DFT results

- Co(acac)3 adsorbed on Si-terminated CoSi2(111) precovered with 4.0 Si per nm², 1.49 nm² cell, acac: acetylacetonate: rev-vdW-DF2 shortest bond from adsorbate O to surface Si 1.79 Å, longest C-C bond length within the adsorbate 1.51 Å, longest Co-O bond length within the adsorbate 2.18 Å, longest C-O bond length within the adsorbate 1.36 Å
- WOCl4 adsorbed on Si-terminated tetragonal WSi2(112) precovered with 5.6 I per nm², 1.24 nm² cell: rev-vdW-DF2 (remark: the surface itself rearranges; the layer rearranges into a higher form than its reference, and a lower one may exist; the layer has a lower arrangement that the search missed; may include a further rebuilding of the surface) shortest bond from adsorbate O to surface Si 1.68 Å, longest W-Cl bond length within the adsorbate 2.35 Å, W-O bond length within the adsorbate 1.85 Å